Computed values

At the r2SCAN+U level, CoO<sub>6</sub>PoRa (C2) shows a net magnetic moment of 0.00 μB/atom.
According to r²SCAN, sodium strontium indium fluoride (Na<sub>2</sub>SrInF<sub>8</sub>) (Pmmm) has a net magnetic moment of 0.08 μB/atom.
According to r²SCAN, plutonium sulfide (Pu<sub>5</sub>S<sub>6</sub>) (C2/m) has a net magnetic moment of 2.54 μB/atom.
According to r²SCAN, CoZn8 (I4/mmm) has a net magnetic moment of 0.00 μB/atom.